Calculated properties

We ran PBEsol ΔSCF on HSE06 geometries on a Zn atom (bonded to 3 O at 1.92 to 2.22 Å and 1 Ga at 2.45 Å; 1.6 Å from the defect's centre; 0.7 Å into the amorphous InGaZnO4 from the interface) at an O vacancy (charge 0; 0.2 Å into the amorphous InGaZnO4 from the interface) in a stack of amorphous Al2O3 on amorphous InGaZnO4 (remark: atoms' shifts narrowly missed their lab check; one small model of the interface) and found that its Zn 2p core-level shift relative to the same atom in the defect-free structure is 0.03 eV, its initial-state component of the Zn 2p CLS vs. the same atom in the defect-free cell is 0.60 eV and its final-state (screening) contribution to the Zn 2p binding energy shift relative to the same atom in the defect-free structure is -0.57 eV. We ran LAK ΔSCF on r2SCAN geometries on a Zn atom (neighbours O at 1.88, 1.90, 1.94 and 2.20 Å; nearest metal Ga at 2.83 Å; 3.06 Å from the defect) at interstitial H (charge +1; as a hydroxyl; nearest metals Ga at 2.4 Å, Ga at 2.8 Å, Ga at 2.8 Å, Zn at 2.8 Å and Ga at 2.9 Å) in amorphous In-Ga-Zn oxide (In:Ga:Zn = 1:2:1) (remark: not checked against measurements; a learned potential made the glass; includes a lasting rearrangement of the glass; without the cell's charged background, about 0.2 eV higher per unit of positive charge) and found that its ΔE_B(Zn 2p) with respect to the pristine-film Zn average is -0.41 eV. When a metal with a share of the trapped electrons at an O vacancy holding one H (charge -1; with two electrons trapped on metals) in amorphous InGaZnO4 of low density (5.24 g/cm³) is calculated with HSE06 ΔSCF on r2SCAN geometries (remark: not checked against measurements; a learned potential made the glass; without the cell's charged background, about 0.2 eV higher per unit of positive charge; some sites may ionize in a larger cell; most sites are probably less stable than at charge +1), the average Zn 2p binding energy of the 3 sites bonded to 2 O and 1 H minus the average for Zn in the defect-free film is 0.36 eV and the mean Zn 2p core-level binding-energy shift over the 7 sites bonded to 3 O (relative to the Zn mean in the defect-free film) is -0.24 eV. When a Zn atom (neighbours O at 1.95, 1.98 and 1.99 Å; H at 1.67 Å; nearest metal Zn at 3.00 Å; 1.67 Å from the defect) at an O vacancy holding one H (charge +1; as H on metal; the missing O was bonded to 1 In and 3 Zn; nearest metals Zn at 1.9 Å, Zn at 2.0 Å, In at 2.3 Å, Zn at 2.6 Å and Zn at 3.4 Å) in amorphous In-Zn-O with In:Zn = 1:2 is calculated with LAK ΔSCF on r2SCAN geometries (remark: not checked against measurements; a learned potential made the glass; without the cell's charged background, about 0.2 eV higher per unit of positive charge), the ΔE_B(Zn 2p) with respect to the pristine-film Zn average is 0.25 eV. We ran HSE06 ΔSCF on r2SCAN geometries on a Zn atom (neighbours O at 1.98, 2.01, 2.08 and 2.12 Å; H at 1.68 Å; nearest metal Zn at 2.74 Å; 1.68 Å from the defect) at an O vacancy holding one H (charge -1; as H on metal; the missing O was bonded to 1 In, 1 Ga and 1 Zn; nearest metals Ga at 1.5 Å, In at 1.9 Å, Zn at 2.4 Å, Ga at 3.4 Å and Ga at 3.6 Å) in amorphous mixed oxide of indium, gallium and zinc in the atomic proportions 2:1:1 (remark: not checked against measurements; a learned potential made the glass; it may ionize in a larger cell; metals trap two of the electrons, and in HSE06 such forms are almost never as stable as charge +1; without the cell's charged background, about 0.2 eV higher per unit of positive charge) and found that its ΔE_B(Zn 2p) with respect to the pristine-film Zn average is -0.34 eV. We ran HSE06 ΔSCF on r2SCAN geometries on a Zn atom (neighbours O at 1.93, 1.98, 2.07 and 2.08 Å; nearest metal Zn at 2.81 Å) in amorphous Ga-Zn-O with Ga:Zn = 1:2 (sample 6, generated by quenching, no defect introduced) (remark: not checked against measurements; a learned potential made the glass) and found that its ΔE_B(Zn 2p) with respect to the pristine-film Zn average is 0.58 eV. We ran HSE06 ΔSCF on r2SCAN geometries on a metal with a share of the trapped electrons at an O vacancy holding one H (charge -1; with two electrons trapped on metals) in amorphous In-Zn oxide (In:Zn = 1:3) (remark: not checked against measurements; a learned potential made the glass; without the cell's charged background, about 0.2 eV higher per unit of positive charge; most sites may ionize in a larger cell; some sites aren't minima in HSE06; some sites include a lasting rearrangement of the glass; most sites are probably less stable than at charge +1) and found that its average Zn 2p chemical shift at 25 zinc sites from the mean zinc binding energy in the defect-free film is 0.08 eV, its lowest Zn 2p binding energy shift among 25 Zn sites with respect to the Zn average in the defect-free film is -0.44 eV, its Zn 2p core-level binding energy shift relative to the Zn average in the defect-free film (maximum over 25 sites where the atom is Zn) is 0.47 eV, its mean Zn 2p core-level binding-energy shift over the 7 sites bonded to 2 O (relative to the Zn mean in the defect-free film) is 0.26 eV, its average Zn 2p binding energy of the 3 sites bonded to 2 O and 1 H minus the average for Zn in the defect-free film is 0.24 eV and its mean Zn 2p core-level binding-energy shift over the 14 sites bonded to 3 O (relative to the Zn mean in the defect-free film) is -0.05 eV. When a metal with a share of the trapped electrons at an O vacancy holding one H (charge -1; with two electrons trapped on metals) in amorphous In-Ga-Zn oxide (In:Ga:Zn = 2:1:2) is calculated with HSE06 ΔSCF on r2SCAN geometries (remark: not checked against measurements; a learned potential made the glass; without the cell's charged background, about 0.2 eV higher per unit of positive charge; most sites may ionize in a larger cell; some sites include a lasting rearrangement of the glass; most sites are probably less stable than at charge +1), the average Zn 2p chemical shift at 5 zinc sites from the mean zinc binding energy in the defect-free film is -0.03 eV, the lowest Zn 2p binding energy shift among 5 Zn sites with respect to the Zn average in the defect-free film is -0.48 eV and the Zn 2p core-level binding energy shift relative to the Zn average in the defect-free film (maximum over 5 sites where the atom is Zn) is 0.45 eV.